At the rev-vdW-DF2//r2SCAN+rVV10 level, a neutral C atom on P's site in H-covered InP(001)-2×2 (one H per dimer, 1.39 nm² cell) (remark: r2SCAN+rVV10 missed its lab check; a carrier lies partly on the slab's underside) shows a segregation energy from the ninth atomic layer to the top atomic layer (a covered site) (negative if favourable) of -0.68 eV, a segregation energy from the ninth atomic layer to the top atomic layer (a threefold site next to one anion) (negative if favourable) of 0.00 eV, a segregation energy from the ninth atomic layer to the third atomic layer (negative if favourable) of -0.31 eV, a segregation energy from the ninth atomic layer to the fifth atomic layer (negative if favourable) of -0.10 eV and a segregation energy from the ninth atomic layer to the seventh atomic layer (negative if favourable) of -0.09 eV. According to r2SCAN+rVV10, the reaction [C4H11N]* + MoCl5 → [C4H11N]·MoCl5 at a full inhibitor layer of butylamine (bound by BuNH2 → C4H11N*; 1.7 per nm²) on non-crystalline Si$_3$N$_4$ with 4.3 surface NH$_2$ and 4.3 surface NH per square nanometer (surface cell area 1.16 nm²) (remark: an unconfirmed saddle; one patch of a glass that a learned potential made; the slab has a lower form) has a Bader partial charge on the reacting Si atom in the transition-state structure of 3.19 e, a Bader partial charge on the reacting N atom in the transition-state structure of -1.20 e and a Bader partial charge on the reacting Mo atom in the transition-state structure of 1.93 e. At the HSE06 level, interstitial Li in wurtzite ZnO (space group P63mc) (in the lowest form on its migration path) (remark: a rival form or path lies close; not checked against measurements) shows a lowest principal value of the force dipole tensor at defect charge q = +1, Fermi level at the top of the valence band (positive when it dilates the crystal) of 4.8 eV, an intermediate principal value of the force dipole tensor (elastic dipole, positive for dilation of the crystal) in the +1 charge state, E$_F$ at the valence band top of 5.8 eV and a highest principal component of the elastic dipole tensor, P$_{max}$ (charge state +1, Fermi level at the valence band maximum, positive for expansion of the host) of 5.8 eV. According to PBE0-D3(BJ)//ωB97X-D3(BJ), gaseous Co(OH) (name: hydroxocobalt) (remark: not checked against measurements) has an adiabatic ionization energy of 7.94 eV, a vertical electron affinity (VEA) of 1.11 eV, an AEA of 1.16 eV and a vertical photodetachment energy of the anion of 1.25 eV. According to scalar-relativistic PBE0, the Be + Pb system (two neutral atoms in free space) (lowest-energy state found, zero impact parameter, as a function of c.m. collision energy) (remark: not checked against measurements) has a minimum interatomic separation R$_{min}$ in a collision at 300 eV of 0.622 angstrom, a minimum interatomic separation R$_{min}$ in a collision at 1000 eV of 0.4064 angstrom and a minimum interatomic separation R$_{min}$ in a collision at 3000 eV of 0.2597 angstrom. According to HSE06 on r2SCAN geometries, SiGe (F-43m) with C on 6.25% of the Si sites (1.5×10²¹ cm⁻³) (ordered alloy, periodic array of neutral dopants, at the undoped r2SCAN lattice, no spin-orbit coupling) (remark: not checked against measurements; other states lie between the host-like edges) has a computed bandgap from the top of the filled bands to the bottom of the empty bands in the doped cell, on the sampled k-mesh of 0.836 eV. According to CCSD(T)//ωB97X-D3(BJ), the gas-phase reaction HF + Si(CH3)(OSiH3)3 → CH4 + SiF(OSiH3)3 (second reactant: a molecular model of a methyl; surface modeled: a low-k organosilicate) (remark: not checked against measurements) has a Δ‡H at 298 K (singlet PES, referenced to separated reactants) of 150.2 kJ mol⁻¹. At the ωB97M-V/SMD//B3LYP-D4 level, the wet-etch reaction in which aqueous OH⁻ breaks the Si-Si bond of silicon modeled as a Si(OH)$_2$F-SiH$_3$ cluster (with 3 extra explicit water molecules and 1 M etchant, via an associative route) (remark: this method missed its lab check) shows an E$_{elec}$(PC) rel. to isolated reactants of -198.1 kJ mol⁻¹. At the RPBE//rev-vdW-DF2 level, the reaction MoO2Cl* → MoO2* + Cl* on Mo(111) shows a forward barrier E$_a$,fwd, referenced to the adsorbed reactant of 0.18 eV. According to optB88-vdW//rev-vdW-DF2, the dissociation of Mo(NH$_2$)(HF)F$_2$* into Mo(NH$_2$)F$_2$* and HF* on Mo/N-terminated β-Mo$_2$N(001) (remark: this method puts whole depositions too far uphill) has a Δ$_r$E for separately adsorbed species of -0.06 eV. At the PBEsol on HSE06 geometries level, interstitial N in 4H-SiC (space group P63mc) (4H polytype, charge +2, spin 1/2, about Cs symmetry, nucleus: C with 1 N at 1.27 Å and 2 Si at 1.90 Å, 1.27 Å from the atom with the most spin) shows an isotropic HFCC for ¹³C of -13.0 MHz, an axial component b of the carbon-13 hyperfine tensor (A∥ = a + 2b) of 19.0 MHz and a spin-up minus spin-down electron count in the atom's Voronoi cell of 0.163 electrons. According to r2SCAN+rVV10, a 5-layer stack of MoS2 in AbA CaC AbA CaC AcA stacking (stacking written from the bottom layer up, anion sites capitalized) has a lattice parameter fixed to that of the isolated monolayer of 3.171 angstrom. According to RPBE on rescaled PBEsol geometries, the solute Cd on the (111) surface of nickel (space group Fm$\bar{3}$m) (unreconstructed stepped (332) surface with 11.3 Å wide terraces separated by close-packed, {111}-microfaceted B steps, one Cd every 7.3 Å along the step direction) (remark: not checked against measurements) has an E$_{terrace}$ − E$_{step}$ (total energies at the most stable site of each kind, positive if the step is preferred) of 0.33 eV, a change in step energy per unit length on moving Cd from the terrace to the step of -44 meV/Å, a log₁₀(θ$_{step}$/θ$_{terrace}$) for the most favorable step and terrace sites in the dilute Boltzmann limit at 25 °C of 5.6, a log₁₀(θ$_{step}$/θ$_{terrace}$) for the most favorable step and terrace sites in the dilute Boltzmann limit at 200 °C of 3.5 and a log₁₀(θ$_{step}$/θ$_{terrace}$) for the most favorable step and terrace sites in the dilute Boltzmann limit at 400 °C of 2.5. At the LC-ωPBE-D3(BJ)/SMD//B3LYP-D4 level, the aqueous cleavage of the Sn-N bond of Sn(OH)3-NHSn(OH)3 (a cluster model of the oxidised surface of a nitride of Sn) by H2O2 (keeping its O-O bond) (3 further explicit waters, etchant at 1 mol/L, a path on which the metal first binds the new group) (remark: this method missed its lab check; includes the metal's uptake of water; the metal may hold too few waters; forms with a further bridge, which can be much lower, were left out) shows a G(reactant complex) − G(separated reactants) at 25 °C of -90.8 kJ mol⁻¹, a Gibbs energy of the first transition state relative to the separated reactants (Sn-O forms, Sn-O breaks and H transfer, 25 °C) of 17.4 kJ/mol, a G$_{rel}$ of the intermediate after coordination of a new non-water ligand to the metal and before bond cleavage (25 °C, reference: separated reactants) of -77.4 kJ mol⁻¹, a ΔG(isolated reactants → transition state 2) for cleavage of the Sn–N bond at 25 °C of -18.8 kJ mol⁻¹ and a product-complex free energy at 25 °C, referenced to the free reactants of -79.9 kJ mol⁻¹. According to HSE06 on r2SCAN geometries, an O atom (bonded to 3 In and 1 Zn; 3.56 Å from the defect) at interstitial H (charge -1; as a hydroxyl; nearest metals Ga at 2.6 Å, Zn at 2.6 Å, Zn at 2.7 Å, In at 3.0 Å and Ga at 3.2 Å) in amorphous InGaZnO4 (remark: such values missed their lab check; a learned potential made the glass; it may ionize in a larger cell; metals trap two of the electrons, and in HSE06 such forms are almost never as stable as charge +1; includes a lasting rearrangement of the glass) has an oxygen-17 quadrupolar coupling C_Q of -2.31 MHz. At the rev-vdW-DF2 level, benzene adsorbed on bare TiN(100) (adsorbed without dissociation, 0.86/nm²) (remark: the same calculation in r2SCAN+rVV10 missed its lab check) shows an adsorption energy, negative when adsorption is favourable of -0.64 eV.